| Formula | Space group | System | observed | Theory | Electron work function [eV] |
|---|---|---|---|---|---|
| cubic GaPd2Zr | No. 225 | (100) facet, ZrGa termination above 2 Pd | - | DFT (r2SCAN) | 3.63 |
| Sc5SiO5 | C2/m | (20-1) surface, ending in half a plane of Sc over O | - | DFT (r2SCAN) | 4.70 |
| tetragonal Ni2SnTb2 | No. 127 | (110) facet, Ni termination above Tb2Ni2 | - | DFT (r2SCAN) | 3.92 |
| Cr5B3 | I4/mcm | (001) surface, ending in half a plane of B over 2 Cr | Cr5B3 (I4/mcm): work function 2.74 eV (298 K) | DFT (r2SCAN) | 4.75 |
| hexagonal CoRu3 | No. 187 | (10-11) facet, Ru termination above Co | - | DFT (r2SCAN) | 4.72 |
| Cu3Au-type Ir3Zr | - | (110) facet, ZrIr termination above 2 Ir | - | DFT (r2SCAN) | 3.83 |
| tetragonal Ba5Ga2In | No. 140 | (101) facet, Ga termination above Ba | - | DFT (r2SCAN) | 2.46 |
| orthorhombic As2CrNi | No. 58 | (110) facet, 0.75 As (out of As) termination above 2 Ni | - | DFT (r2SCAN) | 5.19 |
| Ca2ScRh4As3 | P-4m2 | (100) surface, ending in CaRh2As2 over CaScRh2As | - | DFT (r2SCAN) | 3.72 |
| cubic B6Co21Ge2 | No. 225 | (100) facet, 2 Ge termination above B | - | DFT (r2SCAN) | 4.73 |
| L12 Pd3Ti | - | (100) facet, TiPd termination above 2 Pd | - | DFT (r2SCAN) | 4.53 |
| orthorhombic Cu4Si4Zr3 | No. 71 | (100) facet, Cu4Si4Zr3 termination above Cu4Si4Zr3 | - | DFT (r2SCAN) | 4.56 |
| tetragonal YZn12 | No. 139 | (110) facet, 2 Zn termination above 2 Zn and 2 Zn | - | DFT (r2SCAN) | 4.62 |
| monoclinic Au3Ba4Sr | No. 9 | (100) facet, half a layer of Ba termination above Au | - | DFT (r2SCAN) | 2.42 |
| tetragonal BaNRh | No. 131 | (101) facet, half a layer of Rh termination above Ba | - | DFT (r2SCAN) | 2.66 |
| CaNbO3 | R3c | (0001) surface, ending in Nb over 3 O | - | DFT (r2SCAN) | 3.86 |
| hexagonal Fe3GeZr2 | No. 194 | (10-10) facet, half a layer of Ge termination above 2 Fe | - | DFT (r2SCAN) | 4.48 |
| hexagonal Ni2RhSc3Sn3 | No. 189 | (11-21) facet, Rh termination above Sn | - | DFT (r2SCAN) | 4.41 |
| orthorhombic AgSr4Zn3 | No. 25 | (010) facet, Sr2AgZn termination above Sr2Zn2 | - | DFT (r2SCAN) | 2.69 |
| orthorhombic IrSiY | No. 62 | (001) facet, Y termination above Si | - | DFT (r2SCAN) | 2.58 |
| AsTeS3 | P21/c | (011) surface, ending in S over Te | - | r²SCAN+rVV10 | 5.26 |
| tetragonal Ba2Bi2SSc2 | No. 139 | (103) facet, Bi termination above BaSc (out of Ba2Sc) and Bi | - | r²SCAN+rVV10 | 3.23 |
| Heusler InLuPd2 | - | (100) facet, 2 Pd termination above LuIn | - | DFT (r2SCAN) | 4.53 |
| orthorhombic ordered ScIn0.25Al0.75 | No. 51 | (100) facet, Sc2Al2 termination above Sc2InAl | - | DFT (r2SCAN) | 3.99 |
| CaIn2 | P63/mmc | (0001) surface, ending in Ca over In | - | DFT (r2SCAN) | 2.29 |
| Mn2RuSi | F-43m | (111) surface, ending in Mn over Ru | - | DFT (r2SCAN) | 3.72 |
| YRh4ZnIn2 | P4/mmm | (001) surface, ending in 2 Rh over ZnIn | - | DFT (r2SCAN) | 4.22 |
| hexagonal CuNi3 | No. 187 | (10-11) facet, half a layer of Ni termination above Cu | - | DFT (r2SCAN) | 4.71 |
| monoclinic CuY2Zn2 | No. 12 | (20-1) facet, Y2Zn termination above Zn | - | DFT (r2SCAN) | 2.85 |
| hexagonal NdSnZn | No. 194 | (0001) facet, Zn termination above Sn | - | DFT (r2SCAN) | 4.70 |
| ScGe2 | Cmcm | (021) surface, ending in Ge over Ge and Sc | - | DFT (r2SCAN) | 4.70 |
| cubic ordered Hf0.125Ti0.875N | No. 225 | (100) facet, HfTi3N4 termination above Ti4N4 | - | DFT (r2SCAN) | 2.52 |